First-principles data

Cu2AgI4 (space group P-42m) (+2.4% biaxial strain in the (001) plane) was studied in r2SCAN, where its lowest optical-branch frequency at the BZ center (negative for an imaginary mode) equals 42.48 cm⁻¹.
Within PET-OMat-S (machine-learned potential), Ir3CoSb4Te4 (space group R3) (+1.2% biaxial strain in the (0001) plane) is found to have a mean atomic volume of 23 Å³ per atom.
Zr4Co4ZnAg (space group C2/m) was studied in r2SCAN, where its mean atomic volume equals 16 Å³ per atom.
InAl2N2P (space group Cm) was studied in MS2, where its density of states within about 0.4 eV of the Fermi energy equals 0.062 states/eV per atom.
SnZnMg (space group F-43m) was studied in r2SCAN, where its ρ(300 K) equals 15 uOhm cm.
Within SCAN+rVV10, MgCsP (space group P4/nmm) is found to have an enthalpy of formation of -0.8 eV per atom.
Within PBEsol+D3(BJ), LaSiAl3 (space group I4mm) is found to have an enthalpy of formation of -0.4 eV per atom.
ordered Cd0.25Hg0.25Zn0.5S (space group R3m) was studied in MACE-MPA-0 (machine-learned potential), where its bulk modulus equals 57 GPa.
Ba2CuNiGe6 (space group Amm2) (at 2 GPa) was studied in MACE-MPA-0 (machine-learned potential), where its lowest optical-branch frequency at the BZ center (negative for an imaginary mode) equals 68.66 cm⁻¹.
MgBaS2O8 (space group R-3) was studied in PBEsol, where its static dielectric constant ε0 equals 8.
Within MS1, Ti4CuRh3 (space group P4/mmm) is found to have a density of states within about 0.2 eV of the Fermi energy of 1.016 states/eV per atom.
Within PBEsol, Li6NO5I (space group F-43m) is found to have a mh* (harmonic average over directions) of 2.660 m_e, a Hill shear modulus of 35.87 GPa, an isotropic Young's modulus in the Voigt–Reuss–Hill (VRH) scheme of 89.50 GPa, an elastic stiffness constant C11 of 110.6 GPa and an elastic stiffness constant C12 of 33.39 GPa.